DFT results

the orthorhombic V2B3 (111)/hexagonal Pr (0001) interface, coincidence cell 2 was studied in r2SCAN+rVV10, where its work of separation W_sep equals 3.28 J/m², its shortest distance across the interface equals 2.62 Å and its work function difference (film minus the substrate) equals 1.43 eV.
Within r2SCAN+rVV10, the hexagonal Ta2GaC (0001)/rhombohedral CaCN2 (01-12) interface (remark: this method failed a lab check: work of separation) is found to have a work of separation W_sep of 1.24 J/m².
Within r2SCAN+rVV10, Pnma PdGe(101) on P63/mmc SrCuAs(11-20) (remark: this method failed a lab check: work of separation) is found to have a work of separation W_sep of 1.57 J/m².
the tetragonal WSi2 (001)/bcc W (110) interface, coincidence cell 3 was studied in r2SCAN+rVV10, where its work of separation W_sep equals 5.07 J/m², its shortest distance across the interface equals 2.45 Å and its work function difference (film minus the substrate) equals -0.341 eV.
the orthorhombic Ca2Si (011)/antifluorite Na2Te (110) interface was studied in r2SCAN+rVV10, where its work of separation W_sep equals 0.854 J/m², its shortest distance across the interface equals 2.89 Å and its interface dipole equals -0.0849 eV.
Within r2SCAN+rVV10, the rhombohedral ZrCl2 (0001)/hexagonal ZnO (0001)B interface, coincidence cell 2 is found to have a work of separation W_sep of 0.486 J/m² and a shortest distance across the interface of 2.74 Å.
Within r2SCAN+rVV10, the hexagonal Ta2AlC (0001)/trigonal Ta2C (0001) interface is found to have a work of separation W_sep of 6.95 J/m², a shortest distance across the interface of 3.01 Å and a work function difference (film minus the substrate) of 0.0626 eV.
Within r2SCAN+rVV10, the tetragonal TiAl3 (112)/hexagonal HfB2 (11-20) interface is found to have a work of separation W_sep of 3.88 J/m², a shortest distance across the interface of 2.25 Å and a work function difference (film minus the substrate) of -0.328 eV.